Within r2SCAN+rVV10, Na$_3$Ce$_2$ThTe$_6$ (space group C2/m, no. 12) is found to have a volume of 33 A^3/atom.
Ti2PdSi2 (space group P4/mbm) was studied in r²SCAN, where its volume equals 15 A^3/atom.
Sr4AlTaO8 (space group Cmmm) was studied in r²SCAN, where its volume equals 14 A^3/atom.
Within r²SCAN, CaNiRuSi2 (space group I-4m2) is found to have a volume of 16 A^3/atom.
Pt$_{15}$Zn$_4$Sn (space group P4/mmm, no. 123) was studied in r²SCAN, where its volume equals 15 A^3/atom.
K5Pb2F13 (space group C2/m) was studied in r²SCAN, where its volume equals 17 A^3/atom.
Within r²SCAN, CsLuMo$_2$O$_8$ (space group P$\bar{3}$m1, no. 164) is found to have a volume of 21 A^3/atom.
Within r²SCAN, MgHf$_2$Ti$_3$N$_6$ (space group C2/m, no. 12) is found to have a volume of 10 A^3/atom.
Within r²SCAN, YbZr$_2$F$_{11}$ (space group Ibam, no. 72) is found to have a volume of 14 A^3/atom.
Within r2SCAN+rVV10, LaBr$_2$Cl (space group P2$_1$/m, no. 11) is found to have a volume of 29 A^3/atom.
Within r²SCAN, Zr$_2$NbRu (space group P4/mmm, no. 123) is found to have a volume of 19 A^3/atom.
Cu4Zn3Al2 (space group P-3m1) was studied in r²SCAN, where its volume equals 13 A^3/atom.